Computed values

At the r²SCAN level, ZnMg2N2(1 1 0) surface (I4/mmm, tetragonal) (13.3 Å film) shows an ionization energy of 4.45 eV.